{"compound": "Nb-Cr compound Nb3Cr", "space_group": "P6_3/mmc", "method": "DFT (r2SCAN)", "volumetric mass density [g/cm^3]": 8.121, "avg. NN distance r_NN [Å]": 2.613, "unit-cell edge length a [Å]": 5.268, "unit-cell edge length c [Å]": 16.88, "minimum pair distance r_min around Cr sites [Å]": 2.429}
{"compound": "CaLaSe2", "space_group": "P4/mmm", "system": "-0.75% biaxial strain in the (001) plane", "method": "HSEsol+SOC", "computed band gap E_g [eV]": 0.00}